Simulation summary

formula & space group & system & method & remark & result \\
\hline
NaLiCa$_{2}$SbP & No. 6 & - & r2SCAN & doubtful & harmonic average of the effective mass of holes over crystal directions 1.310 m_0 \\
Ag$_{2}$POF$_{5}$ & No. 44 & - & SevenNet-l3i5 (machine-learned potential) & - & lowest q = 0 optical phonon frequency ν$_{opt}$ (minus sign if imaginary) -29.25 cm^-1 \\
Y4AgAl3 & I4/mmm & - & HSE06 & - & elastic tensor component C$_{33}$ 81.78 GPa; elastic tensor component C$_{44}$ 63.03 GPa; polycrystalline Poisson's ratio ν (Hill average) 0.279; longitudinal acoustic velocity (polycrystalline average) 4.884 km s⁻¹; polycrystalline transverse sound velocity 2.702 km s⁻¹; Debye characteristic temperature from elastic data 311.8 K \\
ZnIn$_{4}$N$_{4}$S & No. 160 & - & PBEsol & - & V/N 16 Å³/atom \\
CaZnO$_{2}$ & No. 123 & - & r2SCAN & - & D$_{calc}$ 4.663 g/cm³; nearest-neighbor distance averaged over all atoms 2.111 Å; lattice constant a 3.948 Å; c 3.141 Å; mean distance between the zinc site and the 4 closest atoms 1.974 Å \\
TiTa3Si2 & Fmm2 & +1% biaxial strain in the (001) plane & HSE06 & - & near-Fermi-level density of states (DOS, window half-width ≈ 0.2 eV) 0.444 states/eV per atom; E$_{strain}$ 4.317 meV/atom; average in-plane stress (σ$_{xx}$ + σ$_{yy}$)/2 (tensile > 0) 4.277 GPa \\
MgScCu$_{2}$ & No. 123 & - & PET-OMat-S (machine-learned potential) & without LO-TO splitting & top zone-centre optical mode 254 cm^-1 \\
CuZn$_{2}$Ga & No. 25 & - & PBEsol & - & lowest q = 0 optical phonon frequency ν$_{opt}$ (minus sign if imaginary) 73.82 cm^-1; EPC constant λ 0.383; electronic mean free path ℓ at 300 K 13.96 nm \\
TiMo3S4Te4 & P3m1 & - & r2SCAN+D3(BJ) & - & lattice constant a 3.382 Å; c 26.36 Å; D$_{calc}$ 6.197 g/cm³; nearest-neighbor distance averaged over all atoms 2.546 Å; smallest first-neighbour distance of sulfur 2.374 Å; first-shell S bond distance (max.) 2.458 Å \\
BaCaS$_{2}$ & No. 194 & - & SCAN+rVV10 & - & V/N 27 Å³/atom \\
CuHg$_{2}$GaS$_{4}$ & No. 121 & - & BLYP & - & enthalpy of formation -0.5 eV per atom \\
NbTaW$_{2}$Si$_{2}$ & No. 42 & - & PBEsol+DMFT & - & highest long-lived on-site d-electron moment in the paramagnetic (PM) phase 0.106 Bohr magnetons; maximum instantaneous local moment of a d shell 1.719 Bohr magnetons; QP mass enhancement 1.024 \\
Ti$_{2}$AgPtGa$_{2}$ & No. 187 & - & PBEsol & - & near-Fermi-level density of states (DOS, window half-width ≈ 0.2 eV) 0.757 states/eV per atom; G$_{H}$ 60.12 GPa; Hill-averaged Young's modulus 159.4 GPa; elastic tensor component C$_{11}$ 282.2 GPa; elastic tensor component C$_{12}$ 131.7 GPa; elastic tensor component C$_{13}$ 90.93 GPa \\
LaPdAuAg & No. 160 & - & r2SCAN & - & basal-plane ρλ 15.12 10⁻¹⁶ Ω m²; c-axis resistivity–mean free path product 33.31 10⁻¹⁶ Ω m² \\
MgTiPtZn & No. 216 & - & PET-OMat-S (machine-learned potential) & without LO-TO splitting & top zone-centre optical mode 286 cm^-1 \\
CaAgMgSi$_{2}$ & No. 119 & - & HISS & - & V/N 20 Å³/atom \\
TiHfGaAl & No. 47 & same cell size and shape as TiNbGaAl & TPSS & - & near-Fermi-level density of states (DOS, window half-width ≈ 0.2 eV) 0.666 states/eV per atom; ⟨v$_{F}$⟩ 4.741 10⁵ m/s \\
KCdSbCl$_{6}$ & No. 149 & - & PBEsol & doubtful & effective mass of electrons 1.05 m_0 \\
SiN$_{2}$ & No. 205 & uniaxial strain ∥ [111]: -2% & PBEsol & - & V/N 7 Å³/atom \\
Ge3Si & P3m1 & - & PBEsol & - & V/N 22 Å³/atom \\
Ba$_{2}$Al$_{2}$Se$_{5}$ & No. 164 & - & r2SCAN+D3(BJ) & without LO-TO splitting & top zone-centre optical mode 447 cm^-1 \\
Zn$_{4}$GaSn & No. 47 & - & SG4 & - & enthalpy of formation 0.1 eV per atom \\
KLu$_{2}$NbO$_{6}$ & No. 12 & - & MACE-MPA-0 (machine-learned potential) & without LO-TO splitting & top zone-centre optical mode 761 cm^-1 \\
Lu$_{3}$AgGa$_{2}$ & No. 123 & - & HSE06 & - & lowest q = 0 optical phonon frequency ν$_{opt}$ (minus sign if imaginary) 62.95 cm^-1 \\
LaZn$_{2}$Ge$_{2}$ & No. 12 & - & vdW-DF-cx & doubtful: it includes the strain energy of another functional's geometry & enthalpy of formation -0.5 eV per atom \\
V$_{4}$CrMo$_{3}$ & No. 69 & - & r2SCAN & - & V/N 14 Å³/atom \\
B$_{2}$PSb & No. 160 & uniaxial strain ∥ [11$\bar{2}$0]: -1% & r2SCAN & - & V/N 15 Å³/atom \\
La2Se3 & C2/m & - & r2SCAN & - & V/N 35 Å³/atom \\
Ga$_{4}$As$_{2}$BiP & No. 82 & under biaxial strain of +1.6% in the (110) plane, other dimensions fixed & PBEsol & without LO-TO splitting & top zone-centre optical mode 313 cm^-1 \\
BaAs$_{2}$Bi & No. 12 & - & r2SCAN & - & theoretical band-gap energy 0.3 eV \\
Ga4N3P & I-42m & - & PBEsol on HSE06 bands+SOC & doubtful & hole mobility at 300 K averaged over x, y and z 65.32 cm²/Vs; in-plane (ab) hole mobility at 300 K 71.75 cm²/Vs; hole mobility parallel to c at T = 300 K 52.47 cm²/Vs \\
Zr$_{2}$MoAu & No. 123 & - & PET-OMAD-S (machine-learned potential) & - & lowest q = 0 optical phonon frequency ν$_{opt}$ (minus sign if imaginary) 104.4 cm^-1 \\